ZrVB4 (space group P6/mmm), superlattice period 1 + 1 by HSE06 => average DOS within approximately ±0.4 eV of the Fermi level 0.258 states/eV per atom